We ran r2SCAN+D3(BJ) on ZrTi2S3Se3 [P3m1] and found that its formation energy is -1.49 eV/atom.

We ran PET-OMAD-S (machine-learned potential) on Au2Ga2S3Se [C2] and found that its formation energy is -0.36 eV/atom.

When tetragonal Na2BaP2 [#139] is calculated with DFT-PBEsol, the formation energy is -0.62 eV/atom.

We ran r2SCAN+rVV10 on rhombohedral PbHg2ZnS4 [#160] and found that its formation energy is -0.45 eV/atom.